Compound & Symmetry & Functional & Remark & Result \\
\hline
intermetallic PdNi$_{2}$Tl & P4/mmm, #123 & DFT (PBEsol) & - & E$_{f}$ 0.08 eV/atom \\
TiSi$_{2}$C$_{3}$ & P3m1, #156 & MACE-MPA-0 (machine-learned potential) & - & lowest optical phonon frequency at Γ (imaginary shown as negative) 137.8 1/cm \\
intermetallic NbRe$_{3}$ & P4$_{2}$/mmc, #131 & vdW-DF3-opt2 & - & volume per atom 15.5 Å3/atom \\
intermetallic Ta$_{2}$FeCoPt$_{4}$ & Cmmm, #65 & DFT (r2SCAN) & - & mass per unit volume 17.73 g/cm^3; average distance from each atom to its closest neighbor 2.720 Å; lattice constant a 5.452 Å; unit-cell parameter b 7.916 Å; cell parameter along the c axis 5.456 Å; mean Pt-site bond distance (CN = 12) 2.751 Å \\
NaLuPoTe & R-3m, #166 & r²SCAN+SOC & - & calculated electronic band gap 0.69 eV \\
disilver selenide & Pnma, #62 & AM05 & doubtful: it includes the strain energy of another functional's geometry & ΔE (vs. P212121 phase) 13.12 meV atom⁻¹ \\
strontium cadmium fluoride SrCd$_{2}$F$_{6}$ & P-31m, #162 & SOGGA & - & average electron effective mass 0.55 m0 \\
BaPtH2 & R-3m & PET-MAD-S 1.6 (machine-learned potential) & without LO-TO splitting & highest Γ-point phonon frequency 2026 1/cm \\
antiperovskite Cu$_{3}$ZnN & - & SevenNet-0 (machine-learned potential) & - & G$_{VRH}$ 22.50 GPa; isotropic Young's modulus in the Voigt–Reuss–Hill (VRH) scheme 63.77 GPa; second-order elastic constant C$_{11}$ 189.8 GPa; second-order elastic constant C$_{12}$ 97.68 GPa; second-order elastic constant C$_{44}$ 13.31 GPa; Voigt-Reuss-Hill Poisson ratio ν$_{VRH}$ 0.417 \\
TaIn3 & I4/mmm & BEEF-vdW & - & E$_{f}$ 0.31 eV/atom \\
Ca3Ag2Al & Cmmm & DFT (PBEsol) & - & E$_{f}$ -0.26 eV/atom \\
tantalum cobalt silicide TaCoSi & F-43m, #216 & DFT-LDA & - & calculated lowest direct bandgap 1.562 eV \\
lithium tantalum oxide LiTaO$_{2}$ & P6$_{3}$/mmc, #194 & LDA+U & - & calculated electronic band gap 1.93 eV \\
In2Ga3BP6 & Pmm2 & GFN1-xTB (tight binding) & - & lowest optical phonon frequency at Γ (imaginary shown as negative) 42.71 1/cm \\
calcium orthosilicate & Fddd, #70 & MS0 & doubtful & orientationally averaged effective hole mass (harmonic average) 1.762 m0 \\
SnGeSi & P-3m1 & DFT-LDA & without LO-TO splitting & highest Γ-point phonon frequency 414 1/cm \\